{"compound": "Cu", "space_group": "Fm-3m, #225", "system": "random substitution of copper by hafnium, 12.0 per 100 lattice sites", "method": "DFT-PBEsol", "typical Hf–Hf nearest-neighbor distance [Å]": 2.96, "typical separation of Hf from its nearest Cu neighbour [Å]": 2.59, "typical Cu–Cu nearest-neighbor distance [Å]": 2.47}